1. Zr₃Sc (Pm3̄m, No. 221), lattice fixed to that of CeZr₃: MACE-MPA-0 (machine-learned potential) shear modulus (Hill average) 30.28 GPa, Young's modulus (Hill average) 77.61 GPa, elastic constant C11 79.09 GPa, elastic constant C12 49.16 GPa, elastic constant C44 48.38 GPa, Poisson's ratio (Hill average) 0.281
2. Ba3HfTi2O9 (P4/mmm): GGA-PBE calculated band gap 1.8 eV